* trigonal Br₆CeLiNa [P3̄1c, trigonal]: r2SCAN+rVV10 shifted to the HSE06 gap calculated optical absorption onset relative to Eg 0.16 eV, direct absorption onset at α = 10 μm⁻¹ 2.77 eV, absorption coefficient at 589 nm from direct transitions 0.00 per μm, ideal solar cell efficiency η (thickness L = 0.5 μm, direct absorption) 8.9 %
* tetragonal ordered Ga₀.₅Al₀.₅P [P4̄m2, tetragonal]: r2SCAN shifted to the HSE06 gap calculated optical absorption onset relative to Eg 0.35 eV, direct absorption onset at α = 10 μm⁻¹ 3.63 eV, absorption coefficient at 589 nm from direct transitions 0.00 per μm, ideal solar cell efficiency η (thickness L = 0.5 μm, direct absorption) 8.9 %
* monoclinic Br₂Hg₃Se₂ [C2/m, monoclinic]: r2SCAN+rVV10 shifted to the HSE06 gap calculated optical absorption onset relative to Eg 0.48 eV, direct absorption onset at α = 10 μm⁻¹ 3.41 eV, absorption coefficient at 589 nm from direct transitions 0.00 per μm, ideal solar cell efficiency η (thickness L = 0.5 μm, direct absorption) 5.8 %
* monoclinic As₄CeHfSr₂ [P2/m, monoclinic]: r2SCAN+rVV10 shifted to the HSE06 gap calculated optical absorption onset relative to Eg 0.31 eV, direct absorption onset at α = 10 μm⁻¹ 1.03 eV, absorption coefficient at 589 nm from direct transitions 43 per μm, ideal solar cell efficiency η (thickness L = 0.5 μm, direct absorption) 8.2 %
* monoclinic Lu₄MnS₇ [Cm, monoclinic]: r2SCAN shifted to the HSE06 gap calculated optical absorption onset relative to Eg 0.82 eV, direct absorption onset at α = 10 μm⁻¹ 3.53 eV, absorption coefficient at 589 nm from direct transitions 0.018 per μm, ideal solar cell efficiency η (thickness L = 0.5 μm, direct absorption) 9.9 %
* CuPt-ordered InAs₀.₅P₀.₅: r2SCAN+rVV10 shifted to the HSE06 gap calculated optical absorption onset relative to Eg 0.09 eV, direct absorption onset at α = 10 μm⁻¹ 2.32 eV, absorption coefficient at 589 nm from direct transitions 7.5 per μm, ideal solar cell efficiency η (thickness L = 0.5 μm, direct absorption) 25.0 %
* triclinic C₂₄H₂₆N₄O₆S₂ [P1̄, triclinic]: r2SCAN+rVV10 shifted to the HSE06 gap calculated optical absorption onset relative to Eg 0.07 eV, direct absorption onset at α = 10 μm⁻¹ 2.68 eV, absorption coefficient at 589 nm from direct transitions 0.00 per μm, ideal solar cell efficiency η (thickness L = 0.5 μm, direct absorption) 8.5 %
* monoclinic Br₆CuTc [C2/m, monoclinic]: r2SCAN+rVV10 shifted to the HSE06 gap calculated optical absorption onset relative to Eg 0.09 eV, direct absorption onset at α = 10 μm⁻¹ 1.89 eV, ideal solar cell efficiency η (thickness L = 0.5 μm, direct absorption) 28.4 %
* orthorhombic CaO₄V₂ [Fddd, orthorhombic]: r2SCAN+U shifted to the HSE06 gap calculated optical absorption onset relative to Eg 0.15 eV, direct absorption onset at α = 10 μm⁻¹ 2.94 eV, absorption coefficient at 589 nm from direct transitions 0.00 per μm, ideal solar cell efficiency η (thickness L = 0.5 μm, direct absorption) 7.1 %
* TlFeO2Br2 [Pmm2]: r2SCAN+U+rVV10 shifted to the HSE06 gap calculated optical absorption onset relative to Eg 0.33 eV, direct absorption onset at α = 10 μm⁻¹ 2.96 eV, absorption coefficient at 589 nm from direct transitions 0.00 per μm, ideal solar cell efficiency η (thickness L = 0.5 μm, direct absorption) 7.3 %
* trigonal ordered RbYTe₁.₅S₀.₅ [P3m1, trigonal]: r2SCAN shifted to the HSE06 gap + SOC calculated optical absorption onset relative to Eg 1.03 eV, direct absorption onset at α = 10 μm⁻¹ 2.72 eV, absorption coefficient at 589 nm from direct transitions 0.00 per μm, ideal solar cell efficiency η (thickness L = 0.5 μm, direct absorption) 6.3 %
* monoclinic BaS₅U₂ [P2₁/c, monoclinic]: r2SCAN shifted to the HSE06 gap calculated optical absorption onset relative to Eg 0.00 eV, direct absorption onset at α = 10 μm⁻¹ 1.84 eV, absorption coefficient at 589 nm from direct transitions 12 per μm, ideal solar cell efficiency η (thickness L = 0.5 μm, direct absorption) 26.7 %
* rhombohedral BrHSU [R3m, rhombohedral]: r2SCAN+rVV10 shifted to the HSE06 gap calculated optical absorption onset relative to Eg 0.42 eV, direct absorption onset at α = 10 μm⁻¹ 2.70 eV, absorption coefficient at 589 nm from direct transitions 0.00 per μm, ideal solar cell efficiency η (thickness L = 0.5 μm, direct absorption) 7.3 %
* monoclinic Ca₂O₆RhV [P2₁/c, monoclinic]: r2SCAN shifted to the HSE06 gap calculated optical absorption onset relative to Eg 0.20 eV, direct absorption onset at α = 10 μm⁻¹ 1.99 eV, absorption coefficient at 589 nm from direct transitions 16 per μm, ideal solar cell efficiency η (thickness L = 0.5 μm, direct absorption) 22.9 %
* tetragonal CaLaNO [P4/mmm, tetragonal]: r2SCAN shifted to the HSE06 gap calculated optical absorption onset relative to Eg 0.40 eV, direct absorption onset at α = 10 μm⁻¹ 2.64 eV, absorption coefficient at 589 nm from direct transitions 6.4 per μm, ideal solar cell efficiency η (thickness L = 0.5 μm, direct absorption) 21.1 %
* chalcopyrite As₂MgSi: r2SCAN shifted to the HSE06 gap calculated optical absorption onset relative to Eg 0.77 eV, direct absorption onset at α = 10 μm⁻¹ 2.93 eV, absorption coefficient at 589 nm from direct transitions 0.0071 per μm, ideal solar cell efficiency η (thickness L = 0.5 μm, direct absorption) 7.5 %